unsupported 5-cation-layer Hf₀.₅Zr₀.₅O₂ (101) slab cleaved from the tetragonal P42/nmc phase, indexed with a = 3.6 Å, b = 3.6 Å, c = 5.2 Å, Hf and Zr on alternating planes, each surface with 1 × (2 F in place of one O) per 45 Å²
functional: LDA on r²SCAN+rVV10 geometries
remark: not checked against measurements; the bare film is only metastable
energy change from the bare film (per O replaced by 2 F, taking up HF and giving off H2O, negative if favorable): -2.584 eV